Computed values

r2SCAN+rVV10 run on Bi2Mg2Yb (space group P-3m1, #164) finished: shear modulus of elasticity = 27 GPa, modulus of elasticity in tension = 68 GPa
GLLB-SC run on Mo2RuSe4 (space group P-1, #2) finished: theoretical minimum direct gap minus fundamental gap from GLLB-SC = 0.00 eV
HSE06 run on Ag2GeO3 (space group P212121, #19) finished: total magnetic moment per atom = 0.00 μB per atom
r²SCAN run on Ir2TaZn (114) (space group I4/mmm, #139) finished: work function Φ = 4.31 eV
r2SCAN+rVV10 run on Mo3NaTe3 (space group P63/m, #176) finished: mean atomic volume = 24.4 Å^3/atom
PBEsol run on AlC3Ti4 (10-12) (space group P63/mmc, #194) finished: work function Φ = 3.61 eV
r²SCAN run on Mn5Ge3 (space group P63/mcm), (10-12) surface finished: NH3 adsorption energy ΔE_ads in the molecular state from r2SCAN = -0.89 eV
r2SCAN+U run on Li3Ni4O8Sb (space group C2/m, #12) finished: mean atomic volume = 9.4 Å^3/atom
r²SCAN run on CTiZr (space group Imma, #74) finished: formation energy from the elements = -0.71 eV/atom
r²SCAN run on Ag2O9Ti4 (space group C2/m, #12) finished: total (electronic + ionic) dielectric constant = 19.3
r2SCAN+rVV10 run on KS2Sm (10-14) (space group R-3m, #166) (remark: 4f levels left out) finished: EA (semi-local DFT) = 2.58 eV, VBM depth below vacuum (semi-local functional) = 5.13 eV
r²SCAN run on MnFePd6 (space group P4/mmm) finished: calculated density = 10.66 g cm⁻³, energy relative to the most stable decomposition products = 0 meV per atom, E_coh per atom = 4.33 eV/atom, DOS at EF = 0.65 per eV per atom